- Ga-III: PBEsol DOS within ~0.4 eV of E_F 0.387 states/eV per atom
- NiPdCaP2, film with its surfaces parallel to the (100) planes, thickness ~8 Å, La replacing the outermost Ca atoms: r2SCAN DOS within ~0.2 eV of E_F 0.358 states/eV per atom
- CuHfGe2 (100) (space group P4/nmm, No. 129), 7.5 Å thin film: r²SCAN+SOC DOS within ~0.2 eV of E_F 0.575 states/eV per atom
- Hf4FeSi (space group P4/mcc), (101) surface, 6.1 Å film: GAM DOS within ~0.2 eV of E_F 1.138 states/eV per atom
- ZrHfN2 (11-20) (space group P63/mmc, No. 194), 4.8 Å thin film: r2SCAN work function φ 3.3 eV
- Al4CuIr3La2 (space group C222, No. 21), neutral antisite copper on the aluminum sublattice (site 1 of 3), 30 atoms per supercell: r2SCAN DOS within ~0.4 eV of E_F 0.595 states/eV per atom
- Hf8Ni6CuAu (space group Cm): PET-OMat-S (machine-learned potential) S-wave velocity of the polycrystalline material 1.872 km/s, θ_D from elastic constants 245.0 K
- Zr2CoGe (space group P21/m), (001) surface, 20.6 Å film: SOGGA (remark: doubtful: it includes the strain energy of another functional's geometry) surface energy per unit area 2.0 J/m2
- CuAu5Ca6 (space group Cmmm, No. 65), neutral antisite calcium on the gold sublattice (site 1 of 3), 36 atoms per supercell: WC DOS within ~0.4 eV of E_F 0.634 states/eV per atom
- Pd7Ca (space group Fm-3m, No. 225), neutral vacant palladium site (next to 2 Ca and 10 Pd), 32-atom supercell, Pd-rich conditions: PET-MAD-S 1.6 (machine-learned potential) formation enthalpy 1.2 eV
- Sn4Cu2Pd (10-11) (space group R-3m, No. 166), 11.0 Å thin film: PBEsol DOS within ~0.2 eV of E_F 0.422 states/eV per atom
- SnCaO3, film with its surfaces parallel to the (110) planes, around 12 Å in thickness, indices relative to the ordered structure's axes: r2SCAN theoretical lowest direct band-gap energy E_dir 2.190 eV
- NbMnO4 (100) (space group I-4m2, No. 119), 5.8 Å thin film: AM05 magnetic moment per atom 0.7 μ_B/atom
- CrV5 (10-10) (space group P63/mmc, No. 194), 4.3 Å thin film: r2SCAN DOS within ~0.2 eV of E_F 1.477 states/eV per atom
- TiSiO4 (space group F-43m, No. 216), neutral vacant oxygen site, 24-atom cell, μ_i = μ_i(pure element): MACE-MPA-0 (machine-learned potential) formation enthalpy 5.9 eV
- Sr2PdCuAs4, (110) film, about 8 Å thick (on the ordered crystal's own axes): r2SCAN work function φ 3.8 eV
- CuPt2SrSi2 (10-10) (space group P-3m1, No. 164), 3.6 Å thin film: r2SCAN DOS within ~0.2 eV of E_F 0.574 states/eV per atom
- Ti2PdGe2 (space group P4/mbm): PET-OMAD-S (machine-learned potential) enthalpy of formation -0.7 eV per atom
- Pd2NiCo2Si10 (space group Immm, No. 71): r2SCAN enthalpy of formation -0.3 eV per atom
- BiSn2Cu3 (space group P63/mmc, No. 194), germanium at the tin position, substituted fraction x = 1/12: PBEsol substitution energy 0.4 eV
- Rh2MoW (space group Pmm2, No. 25), neutral vacant rhodium site (site 2 of 2), 32 atoms per supercell: r2SCAN DOS within ~0.4 eV of E_F 0.777 states/eV per atom
- La4SSe5 (100) (space group Immm, No. 71), 6.5 Å thin film: HSE06 (remark: doubtful) work function φ 4.1 eV
- AcNaTe2 (11-20) (space group R-3m, No. 166), 9.4 Å thin film: HSE06 ionization potential 5.0 eV
- Sn4Ir (100) (space group P4/nbm, No. 125), 12.7 Å thin film: HSE06 work function φ 4.3 eV
- Ga3InAs2Sb2 (space group Cmm2, No. 35), neutral antisite arsenic on the antimony sublattice, 32 atoms per supercell: mBEEF theoretical gap between the highest occupied and lowest unoccupied levels 0.072 eV
- WCoMg2O6 (space group R3, No. 146), neutral lithium in an interstitial position, 40 atoms per supercell: HSE06 maximum change in position of a host atom 0.386 Å
- NiRuY2 (space group P4/mmm, No. 123): PBEsol atomic volume 19 A^3/atom
- Ag3TeS3 (space group P21/m), (001) surface, 8.1 Å film: optB88-vdW work function φ 5.1 eV
- CrMgF6 (11-20) (space group P312, No. 149), 9.6 Å thin film: HSE06 magnetic moment per atom 0.2 μ_B/atom
- SnSr2S3 (001) (space group C2/c, No. 15), 15.9 Å thin film: optB88-vdW (remark: doubtful: it includes the strain energy of another functional's geometry) surface energy per unit area 0.6 J/m2
- AgNCO (space group P21/m, No. 11), hydrogen at the oxygen position, substituted fraction x = 1/8: rev-vdW-DF2 substitution energy 1.5 eV
- ReOF2 (space group C2/m): r²SCAN+rVV10 a 11.79 Å, cell length b 3.705 Å, c-axis lattice parameter 5.434 Å, mass per unit volume 7.334 g/cm3, mean nearest-neighbour (NN) spacing 1.882 Å, ∠(a, c) of the conventional cell 113.6 degrees